DFT results

Formula & Symmetry & observed & Functional & Remark & Result \\
\hline
Cs3GdO3 & C2/m & - & r2SCAN & - & largest atomic moment 6.78 μB; magnetisation 0.00 T; lead of parallel spins over the best other order -1 meV per magnetic atom \\
CmCrGe$_3$ & P6$_3$/mmc, hexagonal & - & r2SCAN & - & largest atomic moment 6.83 μB; magnetisation 0.00 T; size of the spin polarisation at Fermi level 0.0 %; lead of parallel spins over the best other order -11 meV per magnetic atom \\
B2 Ba1 Cu1 O5 & C2, monoclinic & - & r2SCAN & the magnetic order is undecided & largest atomic moment 0.67 μB; magnetisation 0.10 T; lead of parallel spins over the best other order 0.0 meV per magnetic atom \\
Ce1 In1 Rh2 & Fm$\bar{3}$m, cubic & - & PBE & - & largest atomic moment 0.30 μB; magnetisation 0.06 T; size of the spin polarisation at Fermi level 31 %; lead of parallel spins over the best other order 2 meV per magnetic atom \\
NpBi2 & Cmmm & - & r2SCAN & - & largest atomic moment 3.99 μB; magnetisation 0.00 T; size of the spin polarisation at Fermi level 0.0 %; lead of parallel spins over the best other order -15 meV per magnetic atom \\
Gd2O2(OH)Cl & Pm & - & r2SCAN & - & largest atomic moment 6.86 μB; magnetisation 0.00 T; lead of parallel spins over the best other order -4 meV per magnetic atom \\
Al2 Gd1 Ni1 & Cmcm, orthorhombic & - & r2SCAN & - & largest atomic moment 7.10 μB; magnetisation 1.19 T; size of the spin polarisation at Fermi level 40 %; lead of parallel spins over the best other order 5 meV per magnetic atom \\
ScFe6B6 & Cmmm & - & r2SCAN & - & largest atomic moment 2.83 μB; magnetisation 1.43 T; size of the spin polarisation at Fermi level 23 %; lead of parallel spins over the best other order 8 meV per magnetic atom \\
Mn3 Ni4 Sb3 & P3m1, trigonal & - & r2SCAN & - & largest atomic moment 3.98 μB; magnetisation 0.93 T; size of the spin polarisation at Fermi level 21 %; lead of parallel spins over the best other order 69 meV per magnetic atom \\
MnFeCo4Ge2 & P4/mmm & - & r2SCAN & - & largest atomic moment 3.32 μB; magnetisation 1.39 T; size of the spin polarisation at Fermi level 100 %; lead of parallel spins over the best other order 154 meV per magnetic atom \\
B1 Gd2 Ir6 & Fm$\bar{3}$m, cubic & - & r2SCAN & the magnetic order is undecided & largest atomic moment 7.00 μB; magnetisation 0.00 T; size of the spin polarisation at Fermi level 0.0 %; lead of parallel spins over the best other order -2 meV per magnetic atom \\
Na1 Ni3 O6 & Cm, monoclinic & - & r²SCAN+U & the magnetic order is undecided & largest atomic moment 0.91 μB; magnetisation 0.10 T; lead of parallel spins over the best other order 0.0 meV per magnetic atom \\
gadolinium cuprate (Gd$_2$CuO$_4$) & I4/mmm, tetragonal & - & r2SCAN & - & largest atomic moment 6.85 μB; magnetisation 0.00 T; lead of parallel spins over the best other order -27 meV per magnetic atom \\
Al4 Pu1 & I4/mmm, tetragonal & - & r2SCAN & - & largest atomic moment 5.29 μB; magnetisation 0.00 T; size of the spin polarisation at Fermi level 0.0 %; lead of parallel spins over the best other order -52 meV per magnetic atom \\
Cl1 Cu1 O1 & Pmmn, orthorhombic & - & HSE06+D3 & - & largest atomic moment 0.98 μB; magnetisation 0.00 T; lead of parallel spins over the best other order -64 meV per magnetic atom \\
Ni2 Tb5 Tl1 & I4/mcm, tetragonal & - & r2SCAN & 4f moments left out; the magnetic order is undecided & largest atomic moment 0.02 μB; magnetisation 0.02 T; size of the spin polarisation at Fermi level 4 %; lead of parallel spins over the best other order 3 meV per magnetic atom \\
I1 La2 Ni1 & Pnma, orthorhombic & - & r²SCAN+rVV10 & - & largest atomic moment 0.09 μB; magnetisation 0.04 T; size of the spin polarisation at Fermi level 9 % \\
As2 Np1 Pu1 & R$\bar{3}$m, rhombohedral & - & r2SCAN & the magnetic order is undecided & largest atomic moment 4.85 μB \\
Ga2 La2 Mn1 Ru1 & P$\bar{4}$m2, tetragonal & - & r2SCAN & - & largest atomic moment 3.61 μB; magnetisation 0.00 T; size of the spin polarisation at Fermi level 0.0 %; lead of parallel spins over the best other order -13.8 meV per magnetic atom \\
monoclinic gadolinium oxide & C2/m, monoclinic & - & r2SCAN & the magnetic order is undecided & largest atomic moment 6.85 μB; magnetisation 0.00 T; lead of parallel spins over the best other order -4 meV per magnetic atom \\
Ba2 F6 Ni1 & I4/mmm, tetragonal & ordered moment 1.9 μB (tetragonal, for Ni, 4.2 K) & r²SCAN+U & - & largest atomic moment 1.72 μB; magnetisation 0.00 T; lead of parallel spins over the best other order -49 meV per magnetic atom \\
Ac1 Be1 Ge1 & I4$_1$md, tetragonal & - & r2SCAN & - & largest atomic moment 0.13 μB; magnetisation 0.11 T; size of the spin polarisation at Fermi level 47 %; lead of parallel spins over the best other order 53 meV per magnetic atom \\
C1 Co1 Y1 & P4$_2$/mmc, tetragonal & - & r²SCAN+rVV10 & - & largest atomic moment 1.33 μB; magnetisation 0.00 T; size of the spin polarisation at Fermi level 0.0 %; lead of parallel spins over the best other order -68 meV per magnetic atom \\
Ni9Sn2Bi2 & I4mm & - & r2SCAN & the magnetic order is undecided & largest atomic moment 0.14 μB; magnetisation 0.01 T; size of the spin polarisation at Fermi level 5 %; lead of parallel spins over the best other order 0.4 meV per magnetic atom \\